DFT results

When orthorhombic perovskite yttrium scandate is calculated with G0W0 with the Bethe-Salpeter equation (from r2SCAN), the calculated optical gap by G0W0 and the Bethe-Salpeter equation is 6.38 eV, the energy of the lowest direct exciton by G0W0 and the Bethe-Salpeter equation is 6.42 eV and the calculated binding energy of the exciton that the optical gap counts is 0.74 eV. In experiments on YScO3 (amorphous), the band gap is 6.0 eV (film).

We ran G0W0 with the Bethe-Salpeter equation (from r2SCAN) on Rb2Si4O9 in P63/m (remark: estimated for the indirect exciton, with the direct one at 7.85 eV) and found that its calculated optical gap by G0W0 and the Bethe-Salpeter equation is 7.47 eV.

We ran G0W0 with the Bethe-Salpeter equation (from r2SCAN) on BiScO4 in P-1, triclinic and found that its calculated optical gap by G0W0 and the Bethe-Salpeter equation is 2.09 eV, its energy of the lowest direct exciton by G0W0 and the Bethe-Salpeter equation is 2.10 eV and its calculated binding energy of the exciton that the optical gap counts is 0.20 eV.

We ran G0W0 with the Bethe-Salpeter equation (from r2SCAN) on rocksalt magnesium oxide and found that its calculated optical gap by G0W0 and the Bethe-Salpeter equation is 7.65 eV, its energy of the lowest direct exciton by G0W0 and the Bethe-Salpeter equation is 7.65 eV and its calculated binding energy of the exciton that the optical gap counts is 0.46 eV. Experimentally, MgO (Fm-3m) has a band gap of 7.7 eV (direct, optical).